First-principles data

TiNbC2 in P4/mmm was studied in PBEsol+SOC, where its N(E) within ~0.2 eV of E_F equals 0.330 states/eV per atom and its ⟨v_F⟩ equals 6.238 10⁵ m/s. 3C-carborundum in F-43m (ε_biax = +2% in the (111) plane, all other strains zero) was studied in GLLB-SC, where its hole conductivity effective mass (directional harmonic mean) equals 0.473 m_e. In the lab, unstrained SiC (3C, F-43m) shows a hole mass of 0.45 m_e. Within DD-RSH-CAM, Hg3AsCl3 in Pm is found to have a calculated min. direct gap of 1.729 eV. In2Al3AsSb4 in R3m was studied in DFT (r2SCAN) (remark: doubtful: the gap is so narrow that the bands may be inverted), where its electron effective mass m* equals 0.06 m_e.